Task: estimate the rev-vdW-DF2 result for an ordered monolayer of the carboxylic acid C7H6O2 (R-COOH → RCOO* + ½ H2, R = phenyl) on adsorbate-free Re(0001) surface (molecular coverage 5.08 nm⁻², 2 per periodic cell) (remark: not checked against measurements).
Answer: grafting energy per molecule from the vapour onto the ungrafted surface (favourable when negative) -1.86 eV, areal reaction energy ΔE/A (uncoated surface and gas as reference, ΔE < 0 favorable) -9.4 eV/nm² and bare-substrate work function 5.28 eV

Q: What does HSE06 give for Mo on Si's site in 4H-SiC (space group P63mc) (4H polytype, charge -1, spin 3/2, on the quasi-cubic site of Si, about Cs symmetry, nucleus: Mo with 4 C at 2.05 to 2.09 Å, part of the defect and with the most spin)?
A: The net unpaired spin inside the atomic Voronoi polyhedron is 1.949 electrons, the PAW-sphere s spin population of the atom is 0.010 electrons, the net p-electron spin within the atom's projector augmented-wave sphere is 0.010 electrons and the Nd↑ − Nd↓ in the atom's PAW sphere is 1.595 electrons.

Task: estimate the harmonic transition-state theory on RPBE//rev-vdW-DF2 result for the transfer of one hydrogen atom from HCOOH* to the surface, leaving HCOO*, on Ir(111) initially covered with 1.9 EtCp groups/nm² (periodic surface cell of 1.61 square nanometres).
Answer: log10(kf/s⁻¹) at 200 °C 6.1, log10(kf/s⁻¹) at 300 °C 7.0, log10(kf/s⁻¹) at 400 °C 7.7 and log10 of the reverse reaction rate per site in s⁻¹ at unit coverages and 300 °C 3.3

Task: estimate the PBEsol + Kubo-Greenwood result for randomly placed Ga atoms on Si sites in NiSi (space group Pnma) (12.0 per 100 lattice sites, or 24% of the Si sites, atoms at rest, averaged over directions) (remark: the extrapolation to zero broadening is over 20% unsure; a cell changed shape, which a film might not allow).
Answer: ρ0 12.4 μΩ·cm and concentration-normalised residual resistivity of the defects 1.0 μΩ cm per % of sites

Q: What does HSE06 band edges on the r2SCAN+rVV10 line-up give for a shorted capacitor of polar (Pca21) Hf0.5Zr0.5O2 (001) on Ti-ended TiN(111) and under RuAl(110) (8 cation planes thick, ordered alloy, rock-salt TiN and CsCl-type RuAl strained to fit the film, abrupt single-domain model, polarization counted from cubic fluorite, polarized away from the top interface) (remark: this method missed its lab check; the film became distorted at an interface)?
A: The Φn (P pointing away from the interface) is 1.94 eV, the electron injection barrier at the electrode to which the polarization points is 0.80 eV, the hole Schottky barrier height with polarization pointing away from the interface is 3.78 eV and the hole barrier height for polarization directed toward the interface is 4.92 eV.

Task: estimate the HSE06 result for a substitutional Si impurity at the Se site in ordered GeSe₀.₂₅S₀.₇₅ (space group P-1) (alloy with an ordered atomic arrangement) (remark: a charge may not be stable).
Answer: charge-state transition level (4+/2+) referenced to the VBM 0.13 eV, charge-state transition level (4+/2+) under the CBM 1.50 eV, charge-state transition level (2+/+) referenced to the VBM 0.33 eV, charge-state transition level (2+/+) under the CBM 1.31 eV, charge-state transition level (+/0) referenced to the VBM 0.39 eV and charge-state transition level (+/0) under the CBM 1.24 eV

Task: estimate the rev-vdW-DF2 result for an adlayer of AlCl on Al/Cu-terminated η2-CuAl(001) (axes b < c < a) (1.23 nm² cell).
Answer: average QTAIM (Bader) charge per adsorbate at 6.5 nm⁻² 0.05 e, work function of the adsorbate-covered surface at 8.1 per nm² 5.13 eV and average QTAIM (Bader) charge per adsorbate at 8.1 nm⁻² 0.21 e

Q: What does LC-ωPBE-D3(BJ)/SMD//B3LYP-D4 give for the aqueous cleavage of the Si-N bond of Si(NHSiH3)F2-NHSiH3 (a cluster model of silicon nitride) by H2F3⁻ (3 further explicit waters, etchant at 1 mol/L, associative path) (remark: this method missed its lab check; no saddle was found, so a constrained structure stands in for it)?
A: The Gibbs free energy at 25 °C of the fifth transition structure (breaking Si–N bond) referenced to the infinitely separated reactants is -20.3 kJ mol⁻¹.

Task: estimate the LAK on r2SCAN geometries result for a Zn atom (bonded to 5 O; 2.36 Å from the defect) at interstitial H (charge -1; as a hydroxyl; nearest metals Zn at 2.4 Å, Zn at 2.5 Å, Zn at 2.5 Å, Zn at 2.6 Å and In at 3.0 Å) in a-InZnO (In:Zn = 2:1) (remark: such values missed their lab check; a learned potential made the glass; it may ionize in a larger cell; metals trap two of the electrons, and in HSE06 such forms are almost never as stable as charge +1).
Answer: ⁶⁷Zn quadrupolar coupling constant C_Q -11.8 MHz

Q: What does rev-vdW-DF2//r2SCAN+rVV10 give for the reaction Ga(OCH3)* + 2 F* → Ga vacancy + GaF2(OCH3)(g) at a top Ga atom (originally bonded to 6 F) on GaF3(01-12) at its sixfold site (2.01 nm² cell) (remark: not checked against measurements; a state may be metastable)?
A: The etch product desorption energy is 4.07 eV.

Q: What does HSE06 on r2SCAN geometries give for an O atom (bonded to 2 In and 2 Ga; 3.62 Å from the defect) at an O vacancy holding one H (charge +1; as H on metal; the missing O was bonded to 3 In; nearest metals In at 2.1 Å, In at 2.3 Å, In at 2.5 Å, Zn at 3.4 Å and In at 3.5 Å) in amorphous In-Ga-Zn oxide (In:Ga:Zn = 5:1:6) (remark: such values missed their lab check; a learned potential made the glass)?
A: The ¹⁷O C_Q is 3.07 MHz.

Task: estimate the PBEsol on r2SCAN geometries result for a substitutional Sb impurity at the C site in hafnium monocarbide (space group Fm-3m) (remark: not checked against measurements).
Answer: dissolution energy of Sb with bulk Sb and diamond as reference states 5.96 eV

Q: What does ωB97M-V//r2SCAN+rVV10 give for the ligand transfer F* + B(OCH3)3 → OCH3* + BF(OCH3)2, which hands OCH3 to a top La atom (originally bonded to 9 F) on LaF3(0001) (1.33 nm² cell) (remark: r2SCAN+rVV10 missed its lab check on barriers; a higher saddle may lie on the way; a lower path may exist; the saddle covers only a later part of the step)?
A: The activation energy from the adsorbed state is 1.21 eV and the transition state energy with respect to the separated reactants is -0.07 eV.

Q: What does HSE06 give for a substitutional Os impurity at the Ge site in rutile germanium oxide (space group P4₂/mnm) (charge 0, spin 1, about D2h symmetry, nucleus: Ge with 6 O at 1.88 to 1.91 Å, 3.44 Å from the atom with the most spin, mean of 4 alike)?
A: The ⁷³Ge NQCC (eQV_zz/h) is 15.5 MHz, the asymmetry of the EFG tensor is 0.35, the net unpaired spin inside the atomic Voronoi polyhedron is 0.000 electrons, the PAW-sphere s spin population of the atom is -0.001 electrons and the net p-electron spin within the atom's projector augmented-wave sphere is -0.001 electrons.

Task: estimate the r2SCAN+rVV10 result for polar orthorhombic (Pca21) Hf0.5Zr0.5O2 with Eu on 6.25% of the cation sites and compensating vacancies on 1.56% of the O sites (stress-free, one quasi-random Hf15Zr15Eu2O63 cell, uniform polarization reversal with oxygen crossing the cation planes, through Pbcm) (remark: 4f levels left out).
Answer: transition-state cell volume normalised by the number of cation sites 33.26 Å³ and theoretical Eg (at the transition state) 3.88 eV

Task: estimate the r2SCAN-D4//ωB97X-D3(BJ) result for the gas-phase ligand exchange MoOF4 + Al(N(CH3)2)3 → MoO(N(CH3)2)F3 + Al(N(CH3)2)2F (remark: not checked against measurements).
Answer: enthalpy change of the reaction at 298 K -95.6 kJ mol⁻¹

Q: What does HSE06 give for Fe on Ga's site next to interstitial Li in beta-Ga2O3 (space group C2/m) (in its lowest form at each charge) (remark: the pair may not be bound; not checked against measurements)?
A: The charge-state transition level (2+/+) referenced to the VBM is 0.32 eV, the dε(+2/+1)/dP, referenced to the VBM is 14 meV/GPa and the pressure derivative of the (+2/+1) level depth below the conduction-band minimum is 32 meV/GPa.

Q: What does r²SCAN give for Y solute atom at a CSL interface of Cu(111) and Ru(0001) (Γ = 1/0.72 atoms/nm², 13:12 interface supercell, twisted by 16.1°, Ru lattice strained -2.7% and -2.7%) (remark: not checked against measurements; an idealized interface, with no sites tried inside the Ru; the conductor would break within itself first)?
A: The free-surface segregation energy of a solute from a substitutional site in bulk Cu to the Cu fracture surface (negative if bound) is -1.71 eV.

Q: What does transition-state theory on rev-vdW-DF2//r2SCAN+rVV10 give for the reaction N2H4 → NHNH2* + H* (dissociative adsorption) on clean wurtzite ZnO(10-10) surface (1.34 nm² simulation cell) (remark: r2SCAN+rVV10 missed its lab check on barriers; a lower path may exist)?
A: The lg(k/s⁻¹), adsorbed state → TS, at 100 °C is 5.1, the lg(k/s⁻¹), adsorbed state → TS, at 200 °C is 6.8, the lg(k/s⁻¹), adsorbed state → TS, at 300 °C is 7.9 and the lg(k/s⁻¹), adsorbed state → TS, at 400 °C is 8.7.

Task: estimate the r2SCAN on r2SCAN+rVV10 geometries result for an I atom (bonded to Hf, and to Hf of the surface; I-Hf 2.95 Å, I-surface Hf 3.03 Å) of intact adsorbed HfI4 on bare monoclinic HfO2(-111) (coverage 0.76 per nm²).
Answer: initial-state Bader charge of I (no core hole) -0.57 e, final-state Bader charge of I, including the core-hole charge 0.06 e and ΔN_Bader of the adsorbate (core-hole state minus ground state, overestimates charge transfer) 0.21

Task: estimate the harmonic transition-state theory on optB88-vdW//rev-vdW-DF2 result for the reaction Al(C2H5)3* → Al(C2H5)2* + C2H5* on Al-terminated Al3Ti(110) precovered with 10.0 Cl per nm² (1.4 nm² cell) (remark: the same calculation in rev-vdW-DF2 missed its lab check on clean surfaces' barriers; the layer has a lower arrangement that the search missed; the surface itself rearranges; may include a further rebuilding of the surface; no saddle was found on the path; may be too fast, as any rise to the separated fragments isn't counted).
Answer: log10(reaction probability per collision from the gas) at 300 °C, site blocking by the layer ignored -0.3

Task: estimate the r²SCAN result for MgZnO₂:H (space group Pmc2₁) with H substituting 6.25% of O, [H_O] = 2.6×10²¹ cm⁻³ (ordered alloy, periodic array of neutral dopants, site beside 2 Mg and 2 Zn, at the undoped r2SCAN lattice, a competing form, moved to the site beside 2 Mg and 2 Zn, site symmetry m) (remark: not checked against measurements).
Answer: energy relative to the preferred form with site symmetry m 0.07 eV, average bond length around H 2.045 Å, smallest interatomic separation between H and its nearest neighbors (NN) 1.887 Å, largest distance from H to a nearest neighbor 2.128 Å and off-centre displacement of hydrogen 0.14 Å

Q: What does RPBE//rev-vdW-DF2 give for RhCl(PF₃)₂ on the (211) surface of rhodium precovered with 11.2 boron atoms per nm² (periodic surface cell of 1.78 square nanometres) (remark: the same calculation in rev-vdW-DF2 missed its lab check on clean surfaces; the surface itself rearranges; a bond is so stretched that an adsorbate may be little more than its pieces; it may split as it lands)?
A: The Ead (negative = bound) is -2.19 eV.

Q: What does r2SCAN+rVV10 give for the etch step (*Ge)2(*GeH)GeH + Br(g) → (*Ge)2(*GeH)Ge• + HBr(g) (Br• taking H) on Ge(100)-2×1 with the dangling bond of every dimer atom saturated by one H (lateral cell size: 1.28 nm²) (remark: not checked against measurements; the path is probably at a poor site; without the halogen atom's spin-orbit coupling)?
A: The reaction energy ΔEr (free reactants → free products) is -0.84 eV and the final-state energy relative to the separated reactants (products still adsorbed) is -1.13 eV.

Task: estimate the PBEsol result for an NbOI2-type monolayer of NbOFCl (Cl and F on alternate bridges, with the metals paired across Cl) (in a form with the cell's two metals shifted opposite ways, on the polar form's lattice) (remark: not checked against measurements).
Answer: ΔE relative to the polar phase -4.33 meV per 8-atom cell

Task: estimate the HSE06 result for an Y substitutional in carbon (space group Fd-3m) (charge +2, spin 3/2, about C3v symmetry, nucleus: Y with 12 C at 2.00 to 2.61 Å, part of the defect, 2.0 Å from the atom with the most spin) (remark: the ground state is unsure).
Answer: net unpaired spin inside the atomic Voronoi polyhedron 0.298 electrons, PAW-sphere s spin population of the atom 0.107 electrons, net p-electron spin within the atom's projector augmented-wave sphere 0.173 electrons, Nd↑ − Nd↓ in the atom's PAW sphere 0.430 electrons and f-orbital spin population in the atom's PAW sphere 0.082 electrons

Q: What does r2SCAN+rVV10 give for the etch step CH3Cl(g) → CH3 (on 1 Al) + Cl (on 1 Al and 2 Ni) (CH3Cl breaking its C-Cl bond) on clean (110) surface of NiAl (in-plane supercell area: 0.92 nm2)?
A: The Bader atomic charge of the reacting carbon atom in the transition-state structure is -0.04 e and the Bader atomic charge of the reacting chlorine atom in the transition-state structure is -0.62 e.

Q: What does PBEsol ΔSCF on r2SCAN+rVV10 geometries give for an O atom (in a molecule with no bond to the surface; bonded to C; accepting an H bond from N) of intact adsorbed EtCOOH on β-Si₃N₄(0001) surface with 6.0 NH₂ and 6.0 NH groups per nm² (adsorbed at an areal density of 0.67/nm²) (remark: its lab check passed, but had no case like this)?
A: The O 1s binding energy (referenced to the vacuum level of the adsorbate-free surface, calibrated to one measured line) is 535.72 eV.

Task: estimate the PBEsol on HSE06 geometries result for a substitutional Ga impurity at the Sn site next to a missing O atom in rutile stannic oxide (space group P4₂/mnm) (charge +2, spin 1/2, about Cs symmetry, nucleus: Ga with 5 O at 1.84 to 2.19 Å, part of the defect, 2.19 Å from the atom with the most spin) (remark: the isotropic part lacks core polarization).
Answer: Fermi contact term for ⁶⁹Ga -37.8 MHz and ⁶⁹Ga anisotropic hyperfine parameter b (A∥ = a + 2b) -0.93 MHz

Task: estimate the RPBE at r2SCAN's lattice result for an interstitial N atom in zinc-blende gallium(III) arsenide (space group F-43m) (charge +1, Cs symmetry, local vibrational mode: the highest of 3, mainly a stretch of Ga-N) (remark: the structure may be metastable in r2SCAN).
Answer: harmonic vibrational frequency (64-site supercell, single k-point) 638 1/cm

Q: What does harmonic transition-state theory on optB88-vdW//rev-vdW-DF2 give for the reaction SiH3N(CH3)2* → SiH2N(CH3)2* + H* on Si-terminated CoSi2(111) precovered with 4.0 (Cp) per nm² (1.49 nm² cell) (remark: the same calculation in rev-vdW-DF2 missed its lab check on clean surfaces' barriers; the layer has a lower arrangement that the search missed; the saddle has no imaginary mode on a rigid slab; the layer rearranges into a higher form than its reference, and a lower one may exist; may be too fast, as any rise to the separated fragments isn't counted)?
A: The log10(reaction probability per collision from the gas) at 300 °C, site blocking by the layer ignored is -11.2.

Q: What does HSE06 give for t-phase ZrO₂ (space group P42/nmc) with 12.5 cation% Sc and 6.25 cation% Mo (unstressed, disorder represented by a single Zr₂₆Sc₄Mo₂O₆₄ quasirandom cell) (remark: not checked against measurements)?
A: The mean electronic dielectric constant is 4.74.